First-principles data

| Compound | Space group | Method | Mean Bader effective charge QB of La [e] | Mean Bader effective charge QB of Zn [e] |
|---|---|---|---|---|
| LaZn6 | Pnma | DFT (r2SCAN) | 1.36 | -0.23 |